formula  case  functional  remark  outward kinetic energy left to the AlCl3 once it has escaped (estimated after a recoil of 12.89 eV) [eV]  outward kinetic energy left to the AlCl3 once it has escaped (estimated after a recoil of 15.15 eV) [eV]
initially clean α-Al$_2$O$_3$(0001) after substitution of O by 2 Cl (5.1 nm⁻²)  recoil ejection of AlCl from the surface, kick along the outward normal to the group fragment of 1 Al and 1 Cl as a whole with ligands that it shared with its neighbours, which has 2 Al-O, 2 Al-Cl and 1 Cl-Al bonds to the surface and whose Al lies 4.32 Å below the highest atom, 1.37 nm² cell at 0 K  r²SCAN molecular dynamics  not checked against measurements  1.96  3.25